Simulation summary

Within r2SCAN, Ca2Ir4Ge3Si (P-4m2) is found to have a density of states at the Fermi level with spin-orbit coupling of 0.39 per eV per atom.

Within r2SCAN, ZrBiS2 (C2/c) is found to have a density of states at the Fermi level with spin-orbit coupling of 0.45 per eV per atom.

LaPdAuSn2 (P21/m) was studied in r2SCAN, where its density of states at the Fermi level with spin-orbit coupling equals 0.37 per eV per atom.

Within r2SCAN, AlAu8Mn2 (C2/m) is found to have a density of states at the Fermi level with spin-orbit coupling of 0.28 per eV per atom.

Within r2SCAN, Mo2W (Fmmm) is found to have a density of states at the Fermi level with spin-orbit coupling of 0.47 per eV per atom.

Within r2SCAN, L21 AlTaCo2 is found to have a density of states at the Fermi level with spin-orbit coupling of 0.20 per eV per atom and an atomisation energy per atom including spin-orbit effects of 5.59 eV atom⁻¹.

Within r2SCAN, SnIn3Ba4 (Pmm2) is found to have a density of states at the Fermi level with spin-orbit coupling of 0.64 per eV per atom.

Within r2SCAN, Ni6GeSb (P4/mmm) is found to have a density of states at the Fermi level with spin-orbit coupling of 0.46 per eV per atom.

BiSbP (P-1) was studied in r2SCAN+rVV10, where its density of states at the Fermi level with spin-orbit coupling equals 0.13 per eV per atom.

PdPt3In2Te6 (P-3m1) was studied in r2SCAN+rVV10, where its density of states at the Fermi level with spin-orbit coupling equals 0.34 per eV per atom.

Within r2SCAN+rVV10, CrCuFrTe3 (P21/m) is found to have a density of states at the Fermi level with spin-orbit coupling of 0.28 per eV per atom.

Within r2SCAN, AuPdCaGe (P4/nmm) is found to have a density of states at the Fermi level with spin-orbit coupling of 0.46 per eV per atom.

Pd5MgSb (P4/mmm) was studied in r2SCAN, where its density of states at the Fermi level with spin-orbit coupling equals 0.25 per eV per atom.

Y3SnS6 (Cmc21) was studied in r2SCAN, where its density of states at the Fermi level with spin-orbit coupling equals 0.12 per eV per atom.

Within r2SCAN, BiAg5Se6 (C2/m) is found to have a density of states at the Fermi level with spin-orbit coupling of 0.43 per eV per atom.

ZnIrRh3 (C2/m) was studied in r2SCAN, where its density of states at the Fermi level with spin-orbit coupling equals 1.00 per eV per atom and its atomisation energy per atom including spin-orbit effects equals 4.84 eV atom⁻¹.

LaTaCo (P4/nmm) was studied in r2SCAN, where its density of states at the Fermi level with spin-orbit coupling equals 0.81 per eV per atom and its atomisation energy per atom including spin-orbit effects equals 5.37 eV atom⁻¹.

CoTa4Si (I422) was studied in r2SCAN, where its density of states at the Fermi level with spin-orbit coupling equals 0.80 per eV per atom and its atomisation energy per atom including spin-orbit effects equals 7.00 eV atom⁻¹.

Within r2SCAN, AuPt9Rh2 (P4/mmm) is found to have a density of states at the Fermi level with spin-orbit coupling of 1.26 per eV per atom.

Within r2SCAN, Be8PtV3 (P3m1) is found to have a density of states at the Fermi level with spin-orbit coupling of 0.34 per eV per atom and an atomisation energy per atom including spin-orbit effects of 4.51 eV atom⁻¹.

Within r2SCAN, Au2Pd9Zr (P4/mmm) is found to have a density of states at the Fermi level with spin-orbit coupling of 0.71 per eV per atom.

Within r2SCAN, Li4ScNp3S8 (R-3m) is found to have a density of states at the Fermi level with spin-orbit coupling of 0.03 per eV per atom.

Within r2SCAN, ordered Sn0.125Ge0.875 (P-43m) is found to have a density of states at the Fermi level with spin-orbit coupling of 0.003 per eV per atom.

Within r2SCAN, HfZr2TaN (P4/mmm) is found to have a density of states at the Fermi level with spin-orbit coupling of 0.57 per eV per atom and an atomisation energy per atom including spin-orbit effects of 6.64 eV atom⁻¹.

Within r2SCAN+rVV10, HgCe2K3S6 (C2/m) is found to have a density of states at the Fermi level with spin-orbit coupling of 0.90 per eV per atom.

Within r2SCAN, PdIr5Y6 (Immm) is found to have a density of states at the Fermi level with spin-orbit coupling of 0.36 per eV per atom.

CuIrHf2 (P21/m) was studied in r2SCAN, where its density of states at the Fermi level with spin-orbit coupling equals 0.48 per eV per atom and its atomisation energy per atom including spin-orbit effects equals 6.25 eV atom⁻¹.

Ga5Ir2Sr (Immm) was studied in r2SCAN, where its density of states at the Fermi level with spin-orbit coupling equals 0.41 per eV per atom.

GaCuPtPd (Pmmm) was studied in r2SCAN, where its density of states at the Fermi level with spin-orbit coupling equals 0.18 per eV per atom.

Within r2SCAN, La3FeSn (P4mm) is found to have a density of states at the Fermi level with spin-orbit coupling of 0.49 per eV per atom.

Within r2SCAN+rVV10, BiGaIn (I4mm) is found to have a density of states at the Fermi level with spin-orbit coupling of 0.49 per eV per atom.

Within r2SCAN, Ga2NiTa6 (P-62m) is found to have a density of states at the Fermi level with spin-orbit coupling of 0.51 per eV per atom.